Calculated properties

AgBa3O9Ta2 (C2/m) by DFT (r2SCAN) → Ag spin moment magnitude (with SOC) 0.47 μ_B
I4MnPb (C2/m) by r2SCAN+U+rVV10 → Mn spin moment magnitude (with SOC) 4.64 μ_B
O6PtRuSr (P312) by DFT (r2SCAN) → Ru spin moment magnitude (with SOC) 1.20 μ_B, total m_s (with SOC) 2.04 μB per formula unit
PbInPuCl6 (P-31c) by r2SCAN+rVV10 → Pu spin moment magnitude (with SOC) 4.55 μ_B, total m_s (with SOC) 4.86 μB per formula unit